Simulation summary

Formula	Space group	System	Theory	Remark	Result
monoclinic HfO2	P21/c	Ca on Hf's site next to Ta on Hf's site, charge -2, spin 1/2, about C1 symmetry, nucleus: Ta with 7 O at 1.96 to 2.26 Å, part of the defect and with the most spin	r2SCAN on HSE06 geometries	-	site spin magnetisation (Voronoi-cell integration) 0.625 electrons
4H-SiC	-	Si–C complex (Si_{C}–Cᵢ), 4H polytype, charge +1, spin 1/2, on the quasi-cubic site of C, about Cs symmetry, nucleus: Si with 4 C at 1.80 to 1.89 Å, 1.8 Å from the atom with the most spin	DD-PBE0 on HSE06 geometries	this charge is never the stable one	site spin magnetisation (Voronoi-cell integration) 0.002 electrons
hexagonal La₂O₃	-	Hf–Hf complex (Hf_{La}–Hf_{La}), charge -1, spin 1/2, about C1 symmetry, nucleus: La with 7 O at 2.37 to 3.10 Å, with the most spin	PBEsol on HSE06 geometries	this charge is never the stable one; the cell is far too small for this state	site spin magnetisation (Voronoi-cell integration) 0.126 electrons
monoclinic ZrO2	P21/c	Hf on Zr's site next to Ti on Zr's site, charge -1, spin 1/2, about C1 symmetry, nucleus: Ti with 7 O at 2.03 to 2.34 Å, part of the defect and with the most spin	r2SCAN on HSE06 geometries	-	site spin magnetisation (Voronoi-cell integration) 0.870 electrons
diamond cubic Si	Fd-3m	N on Si's site next to Se on Si's site, charge 0, spin 1/2, about C3v symmetry, nucleus: Si with 4 Si at 2.35 to 2.41 Å, 5.91 Å from the atom with the most spin, mean of 6 alike	DD-PBE0 on HSE06 geometries	the cell is far too small for this state; sensitive to the k-mesh	site spin magnetisation (Voronoi-cell integration) 0.007 electrons
AlN	-	Hf–S complex (Hf_{Al}–S_{N}), charge 0, spin 1, about C3v symmetry, nucleus: Hf with 4 N at 2.10 to 2.45 Å and 1 S at 2.40 Å, part of the defect and with the most spin	HSE06 hybrid DFT	-	site spin magnetisation (Voronoi-cell integration) 0.907 electrons; s-orbital spin population in the atom's PAW sphere 0.004 electrons; site-projected net spin of p character (PAW sphere) 0.005 electrons; d contribution to the site's PAW-sphere spin magnetisation 0.738 electrons
beta-Si₃N₄	P6₃/m, hexagonal	C–Mg complex (C_{Si}–Mg_{Si}), charge -1, spin 1/2, about C1 symmetry, nucleus: Si with 4 N at 1.70 to 1.75 Å, 1.7 Å from the atom with the most spin	PBEsol on HSE06 geometries	-	site spin magnetisation (Voronoi-cell integration) 0.012 electrons
HfZrO4	Pc	F on O's site next to N on O's site, polar orthorhombic phase, Hf and Zr in alternate (001) planes, charge -1, spin 1/2, on the O site with 1 Hf and 2 Zr at a mean 2.11 Å and the O site with 2 Hf and 2 Zr at a mean 2.19 Å, about C1 symmetry, nucleus: Hf with 7 O at 2.06 to 2.23 Å, 3.38 Å from the atom with the most spin	r2SCAN on HSE06 geometries	-	site spin magnetisation (Voronoi-cell integration) 0.022 electrons